compound, space group, system, method, remark, result
CoCuAg, I4mm, at 8 GPa, r²SCAN+rVV10, -, calculated band gap 0.00 eV
Fe6SnSi, R-3m, -, LAK, doubtful, volume per atom 13.5 Å^3/atom
BaCaMg4Bi4, Cmmm, -, PET-OMAD-S (machine-learned potential), -, volume per atom 30.3 Å^3/atom
Co8TiMn3Ga4, Pm-3m, -, PBEsol, -, volume per atom 11.4 Å^3/atom